Task: estimate the r²SCAN+rVV10 result for triclinic ZrSeSBr₂ in P1̄.
Answer: electron effective mass parallel to the layers 4.8 m0, density-of-states mass of conduction electrons 4.9 m0, NC (300 K) 2.8e+20 cm⁻³, energy separation to the next conduction band 0.64 eV, hole effective mass 1.6 m0 and in-plane hole effective mass 2.2 m0

Task: estimate the r²SCAN+U+rVV10 result for monoclinic MnSnBr₄ in C2/m.
Answer: electron effective mass parallel to the layers 0.43 m0, density-of-states mass of conduction electrons 1.3 m0, NC (300 K) 3.6e+19 cm⁻³, spacing of the two lowest conduction bands in the spin channel of the CBM 0.33 eV, hole effective mass 0.78 m0 and in-plane hole effective mass 0.65 m0

Q: What does r²SCAN+rVV10 give for orthorhombic PuOCl₂ in Immm?
A: The electron effective mass parallel to the layers is 2.3 m0, the density-of-states mass of conduction electrons is 7.0 m0, the NC (300 K) is 4.6e+20 cm⁻³, the spacing of the two lowest conduction bands in the spin channel of the CBM is 0.08 eV, the energy offset to the CBM of the other spin channel is 1.35 eV and the hole effective mass is 2.1 m0.

Q: What does r²SCAN+U+rVV10 give for monoclinic LiTi₃Cl₈ in Cm?
A: The electron effective mass parallel to the layers is 1.5 m0, the density-of-states mass of conduction electrons is 7.1 m0, the NC (300 K) is 4.8e+20 cm⁻³, the spacing of the two lowest conduction bands in the spin channel of the CBM is 0.87 eV, the hole effective mass is 5.6 m0 and the in-plane hole effective mass is 3.7 m0.

Task: estimate the r²SCAN+rVV10 result for triclinic CdAlCl₄ in P1̄.
Answer: electron effective mass parallel to the layers 0.98 m0, density-of-states mass of conduction electrons 0.82 m0, NC (300 K) 1.9e+19 cm⁻³, energy separation to the next conduction band 1.52 eV, hole effective mass 6.3 m0 and in-plane hole effective mass 6.0 m0

Task: estimate the r²SCAN+U+rVV10 result for monoclinic MnTcCl₆ in C2.
Answer: electron effective mass parallel to the layers 2.4 m0, density-of-states mass of conduction electrons 8.2 m0, NC (300 K) 5.9e+20 cm⁻³, spacing of the two lowest conduction bands in the spin channel of the CBM 0.13 eV, hole effective mass 16 m0 and in-plane hole effective mass 12 m0

Q: What does r²SCAN+rVV10 give for InCl4 in C2/m?
A: The electron effective mass parallel to the layers is 1.7 m0, the density-of-states mass of conduction electrons is 5.4 m0, the NC (300 K) is 3.2e+20 cm⁻³, the energy separation to the next conduction band is 0.79 eV, the hole effective mass is 16 m0 and the in-plane hole effective mass is 19 m0.

Q: What does r²SCAN+rVV10 give for orthorhombic InAsS₃ in Cmc2₁?
A: The electron effective mass parallel to the layers is 0.32 m0, the density-of-states mass of conduction electrons is 0.77 m0, the NC (300 K) is 1.7e+19 cm⁻³, the energy separation to the next conduction band is 0.24 eV, the hole effective mass is 0.73 m0 and the in-plane hole effective mass is 0.50 m0.